Simulation summary

compound; space group; method; V/N [Å^3/atom]
tetragonal ZnSbAsO6; P4_2nm; r²SCAN+rVV10; 10.3